{"compound": "Mn at the Mo(110)/α-Al₂O₃(0001) coincidence interface with Al-terminated α-Al₂O₃", "system": "minimum-energy interstitial site, 1 solute atom/0.77 nm², supercell matching 11:4 surface cells, rotation θ = 7.1°, ε(Al₂O₃) = 2.4%, -3.9%", "method": "DFT-r2SCAN", "remark": "not checked against measurements; an idealized interface, with no sites tried inside the Al2O3; the cell's two interfaces act on each other across the thin layer", "dopant or impurity segregation energy, bulk Mo substitutional site as zero (negative if trapped) [eV]": -0.89}
{"compound": "reaction CpH* → (Cp)* + H* on Si-terminated MnP-type RhSi(011) (axes b < a < c)", "method": "rev-vdW-DF2", "breaking C-H bond distance at the TS [Å]": 1.64, "ν_imag of the transition state (magnitude, slab frozen) [cm-1]": 785, "net charge on the adsorbate at the saddle point (Bader partitioning) [e]": -0.91, "zero-point vibrational energy correction to the forward reaction barrier [eV]": -0.20}
{"compound": "monoclinic ZrO2", "space_group": "P21/c", "system": "interstitial F next to interstitial H, charge 0", "method": "DFT-r2SCAN", "remark": "such values missed their lab check", "initial-state chemical shift of the oxygen 1s binding energy for one atom 0.7 Å from the centre of the defect, referenced to the perfect lattice [eV]": 1.17, "initial-state chemical shift of the oxygen 1s binding energy for one atom 2.3 Å from the centre of the defect, referenced to the perfect lattice [eV]": -0.09, "initial-state chemical shift of the oxygen 1s binding energy for one atom 2.9 Å from the centre of the defect, referenced to the perfect lattice [eV]": -0.05, "initial-state chemical shift of the oxygen 1s binding energy for one atom 3.0 Å from the centre of the defect, referenced to the perfect lattice [eV]": 0.00, "initial-state O 1s core-level binding-energy shift relative to the perfect crystal (single atom 3.1 Å from the defect center, lower value of the 2 inequivalent sites at that distance) [eV]": -0.25, "initial-state O 1s core-level binding energy shift relative to the pristine crystal for an atom 3.1 Å from the defect center (higher value of 2 inequivalent site types at that distance) [eV]": 0.02}
{"compound": "zinc blende SiGe", "space_group": "F4̄3m", "system": "Se at the Si position (Se_Si), ordered alloy, ground-state structure in each charge state", "method": "DFT-HSE06", "remark": "not checked against measurements", "(2+/+) charge transition level above the VBM [eV]": 0.40, "pressure coefficient of the (+2/+1) transition level relative to the valence band maximum [meV/GPa]": -1, "linear pressure coefficient of E_CBM − ε(+2/+1) [meV/GPa]": -16}